Simulation summary

gaseous WO, name: tungsten monoxide
functional: ωB97X-D3(BJ)
remark: a ground state's spin is unsure
zero-point vibrational energy (ZPVE): 0.070 eV
vibrational frequency (harmonic): 1132 cm^-1

gaseous AlH(SH), name: hydrido(sulfanyl)aluminium
functional: ωB97X-D3(BJ)
zero-point vibrational energy (ZPVE): 0.416 eV

gaseous ZrCpMe3⁻, doublet, anion of: (cyclopentadienyl)trimethylzirconium
functional: ωB97X-D3(BJ)
zero-point vibrational energy (ZPVE): 5.029 eV

gaseous SiH(vinyl), name: hydrido(vinyl)silicon
functional: ωB97X-D3(BJ)
zero-point vibrational energy (ZPVE): 1.335 eV
lowest harmonic frequency: 117 cm^-1
max. harmonic vib. freq.: 3213 cm^-1

gaseous MoCl2(CO)⁺, quartet, cation of: carbonyldichloromolybdenum
functional: ωB97X-D3(BJ)
zero-point vibrational energy (ZPVE): 0.279 eV
lowest harmonic frequency: 62 cm^-1
max. harmonic vib. freq.: 2312 cm^-1

gaseous TeCl(SH), name: chloro(sulfanyl)tellurium
functional: ωB97X-D3(BJ)
zero-point vibrational energy (ZPVE): 0.300 eV

gaseous AlH(NHMe)⁺, singlet, cation of: hydrido(methylamido)aluminium
functional: ωB97X-D3(BJ)
zero-point vibrational energy (ZPVE): 1.665 eV
lowest harmonic frequency: 166 cm^-1
max. harmonic vib. freq.: 3592 cm^-1

gaseous GaMeEt⁻, singlet, anion of: ethyl(methyl)gallium
functional: ωB97X-D3(BJ)
zero-point vibrational energy (ZPVE): 2.637 eV